First-principles data

HSE06 run on Ca4Cu (Cc), Zn substituting for Cu, 1 in 6 finished: energy of substitution = -0.30 eV
PBEsol run on IrTi2 (I4/mmm), (100) facet, 6.1 Å thick film finished: surface energy γ = 2.88 J/m²
EV93 run on AuAgRb2Cs2P2 (C2) finished: CBM effective mass = 0.50 m_0
PET-OMAD-S (machine-learned potential) run on Cs4La4SeS3Te4 (R3m) finished: Hill-averaged shear modulus GH = 14.74 GPa, Hill Young's modulus EH = 37.94 GPa, elastic stiffness constant C11 = 48.21 GPa, elastic stiffness constant C12 = 18.71 GPa, elastic stiffness constant C13 = 19.68 GPa, elastic stiffness constant C33 = 55.37 GPa
LDA run on ordered Zr0.6Ti0.4S2 (C2/m) (remark: doubtful: it includes the strain energy of another functional's geometry) finished: E_f = -1.64 eV/atom
r2SCAN run on GeSi5C5Sn (P3), boron substitutional on carbon (BC) (site 2 of 3), substituted fraction x = 1/30 finished: length of lattice vector a = 5.680 Å, c lattice constant = 5.445 Å, average of the 4 shortest interatomic distances from the doping site = 1.995 Å, lattice volume change on a per-atom basis = 0.566 %
r2SCAN+D3(BJ) run on Hf4S3Se4Te (P3m1), zirconium substitutional on hafnium (ZrHf) (site 2 of 4), substituted fraction x = 1/12 finished: length of lattice vector a = 3.729 Å, c lattice constant = 24.68 Å, average of the 6 shortest interatomic distances from the doping site = 2.633 Å, lattice volume change on a per-atom basis = 0.110 %
HISS run on CoCuBaF6 (C2), (100) facet, 11.2 Å thick film finished: CBM depth below vacuum = 4.51 eV
HSE06 run on SrHfP2 (R3m), (11-20) surface, 9.6 Å film (remark: doubtful: it includes the strain energy of another functional's geometry) finished: surface energy γ = 1.02 J/m²
PBEsol run on Pb2NaRbAs2 (P3m1), (11-20) facet, 4.3 Å thick film finished: computed electronic band gap = 0.76 eV
HSE06 run on Zn2Cd3S3Te2 (Cm), (010) facet, 4.2 Å thick film finished: VBM depth below vacuum = 6.31 eV
HSE06 run on AgLaMgCa (P4mm), (110) facet, 8.0 Å thick film finished: mean density of states in a window of roughly ±0.2 eV centred on EF = 0.667 states/eV per atom
r2SCAN+rVV10 run on Ge4SSe2Te (Pm) finished: hole effective mass mh* harmonically averaged over directions = 1.660 m_0
r2SCAN run on Cu9Ag (C2/m), (100) facet, 12.1 Å thick film finished: mean density of states in a window of roughly ±0.2 eV centred on EF = 0.312 states/eV per atom
BEEF-vdW run on Pd12ZrSc3 (P4/mmm), tantalum substitutional on scandium (TaSc) (site 2 of 2), substituted fraction x = 1/6 finished: mean density of states in a window of roughly ±0.4 eV centred on EF = 0.358 states/eV per atom
BEEF-vdW run on Ca2Co3O8 (C2/m), F substituting for O (site 1 of 3), 1 in 16 finished: mean density of states in a window of roughly ±0.4 eV centred on EF = 0.442 states/eV per atom, electron spin polarization in an energy window around EF = -62.89 %, cell spin magnetic moment = 5 Bohr magnetons, largest local spin magnetic moment μ_spin = 0.659 Bohr magnetons
HSE06 run on CuPd2Sc (I4/mmm), (100) facet, 6.0 Å thick film finished: electron work function = 3.94 eV
PBEsol run on AgScSrSSe2 (Cmcm) finished: CBM effective mass = 0.69 m_0
HSE12s run on Al2Ga3N2P3 (I-4m2) finished: computed min. direct gap = 0.795 eV, hole effective mass mh* harmonically averaged over directions = 0.309 m_0
r2SCAN+SOC run on PdMo2V3 (P4/mmm), neutral molybdenum antisite on the vanadium site (Mo(V)) (next to 4 Mo, 4 Pd and 6 V), 24 atoms per supercell finished: mean density of states in a window of roughly ±0.4 eV centred on EF = 0.903 states/eV per atom
MACE-MPA-0 (machine-learned potential) run on V12Co3Pd (Fm-3) finished: bulk modulus B0 = 160 GPa
r2SCAN run on ZnCd2Mg2Te5 (I-4m2), neutral vacancy on the zinc sublattice (VZn), 50-atom supercell, referenced to the pure elements finished: E_f = 3.12 eV
r2SCAN+SOC run on IrGeP (Pmn21) finished: E_f = -0.53 eV/atom
PBEsol run on BaSrSn2Se4 (P2/m), Ge substituting for Sn (site 1 of 2), 1 in 8 finished: energy of substitution = 0.71 eV
WC run on Cu2BeI4 (I-42m), (101) facet, 5.3 Å thick film (remark: doubtful: it includes the strain energy of another functional's geometry) finished: surface energy γ = 0.11 J/m²
r2SCAN run on Sc8As3Te4S (R-3m), neutral hydrogen interstitial (H(i)), 32-atom supercell, referenced to the pure elements finished: E_f = 0.51 eV
HSE06 run on SnZnCa (P63mc), (10-10) facet, 4.0 Å thick film (remark: doubtful: it includes the strain energy of another functional's geometry) finished: surface energy γ = 0.91 J/m²
r2SCAN run on Ga5HfSc2 (I4mm) finished: length of lattice vector a = 6.322 Å, c lattice constant = 7.155 Å
LDA run on TiCoSn (P63/mmc), neutral Ti-on-Co antisite, 36-atom cell, from the pure elements (remark: doubtful: it includes the strain energy of another functional's geometry) finished: E_f = -0.06 eV
r2SCAN run on ordered Ga0.5Al0.5N (Cm), (010) facet, 7.9 Å thick film finished: CBM depth below vacuum = 3.27 eV
r2SCAN run on Bi3S4 (R-3m), isolated sheet, 2L finished: mean density of states in a window of roughly ±0.2 eV centred on EF = 0.318 states/eV per atom
r2SCAN run on thortveitite-type cobalt(II) pyrophosphate (remark: doubtful) finished: length of lattice vector a = 6.468 Å, b-axis lattice constant = 8.203 Å, c lattice constant = 4.529 Å, average bond length from Co to its 6 closest atoms = 2.114 Å